Calculated properties

A complex of a C-on-N substitution and a Mg-on-Al substitution in 2H-AlN (charge 0, spin 1, about Cs symmetry, nucleus: N with 3 Al at 1.84 to 1.87 Å and 1 Mg at 1.99 Å, 3.33 Å from the atom with the most spin, mean of 2 alike) was studied in HSE06 (remark: the ground state is unsure), where its principal ¹⁴N hyperfine value (smallest in size) equals 0.42 MHz, its principal ¹⁴N hyperfine value (middle in size) equals 0.46 MHz, its principal ¹⁴N hyperfine value (largest in size) equals 3.90 MHz and its core-polarization part of the isotropic ¹⁴N hyperfine coupling equals -1.04 MHz.

Within HSE06, a Co-on-B substitution in zinc-blende BN (charge +1, spin 1/2, about Cs symmetry, nucleus: N with 3 B at 1.52 to 1.57 Å and 1 Co at 1.74 Å, 1.74 Å from the atom with the most spin) is found to have a principal ¹⁴N hyperfine value (smallest in size) of 1.15 MHz, a principal ¹⁴N hyperfine value (middle in size) of 2.63 MHz, a principal ¹⁴N hyperfine value (largest in size) of 22.2 MHz and a core-polarization part of the isotropic ¹⁴N hyperfine coupling of -5.06 MHz.